| Crystal | System | Theory | Remark | Result |
|---|---|---|---|---|
| amorphous Al2O3 with 7.2 OH per nm² | band of the Al-O stretch of OH bonded to Al (mixed with the bend of OH bonded to Al; motion of the slab's own bonds; the 2nd highest in wavenumber of 3 such; one mode per cell), 1.1 nm² cell | PBEsol | one small patch, and a learned potential made the glass | mean length of the bonds involved in the stretch 1.747 Å |
| Si(100)-(2×1), with one H on each dimer atom | reaction Hf(MeCp)2Me(OMe) → Hf(MeCp)2(OMe)* + Me* (opening one of the surface's Si-Si bonds; Hf(MeCp)2Me(OMe) = methoxo(methyl)bis(methylcyclopentadienyl)hafnium), 1.18 nm² cell, gas at 10 Pa | transition-state theory on rev-vdW-DF2//r2SCAN+rVV10 | this method missed its lab check on sticking probabilities; from a constrained structure, not a true saddle; the product can fall back, so it assumes a further step that takes 1 s; with estimated vibrations | log10 of the site-normalized net reaction rate in s⁻¹ at 150 °C, with competing channels neglected -10.8; log10 of the site-normalized net reaction rate in s⁻¹ at 250 °C, with competing channels neglected -9.6; log10 of the site-normalized net reaction rate in s⁻¹ at 350 °C, with competing channels neglected -10.3; log10 of the site-normalized net reaction rate in s⁻¹ at 450 °C, with competing channels neglected -10.9 |